Calculated properties

[r2SCAN (VASP, relaxed, k points: 4)] As for Ge in the film (site 7, with 8 Ti and 1 Si as neighbours) at a contact of amorphous Ti0.62(Si,Ge)0.38 on Si0.5Ge0.5, sample 1: segregation energy from the bulk = -1.37 eV, shift of the electron barrier = 0.013 eV, volume added by the dopant = -1.47 Å³
[r2SCAN (VASP, unrelaxed, k points: 4)] S_Si at the a-Ti0.50Si0.50/Si contact (sample 13, plane 1, site 2, neighbours: 2 Ti, 3 Si): segregation energy from the bulk = -1.15 eV, shift of the electron barrier = -0.197 eV
[HSE06 (our DFT code, unrelaxed, k points: 2)] substitutional phosphorus impurity at the a-Ni0.50(Si,Ge)0.50-on-Si0.5Ge0.5 contact (sample 4, atomic plane 2, Si site 1, first shell of 3 Ge and 1 Si): segregation energy from the bulk = -1.12 eV, shift of the electron barrier = -0.412 eV
[r2SCAN (VASP, unrelaxed, k points: 2)] As-doped a-Ti0.50Si0.50/Si contact (sample 11, dopant on Si site 1 in plane 5, with 4 Si neighbors): segregation energy from the bulk = -0.18 eV, shift of the electron barrier = -0.612 eV